Simulation summary

PW6B95-D3(BJ)//ωB97X-D3(BJ) predicts that the protolytic elimination of CH4 from Al(CH3)3 + CH3CH2OH to form Al(CH3CH2O)(CH3)2 in the gas phase has a reaction enthalpy at 298 K of -148.4 kJ/mol.
DLPNO-CCSD(T)/CBS//B3LYP-D4 plus ωB97M-V/SMD solvation predicts that Si–O bond cleavage in Si(OH)F2-OSiH3 (a cluster model of SiO2) by HF in aqueous solution (4 additional explicit water molecules, 1 M etchant, associative mechanism) (remark: this method missed its lab check) has a Gibbs energy barrier at 25 °C (largest rise from the reactants or any minimum reached first) of 49.1 kJ/mol and a log10 of the Eyring rate per bond in s⁻¹ (25 °C, 1 mol/L of etchant) of 4.2.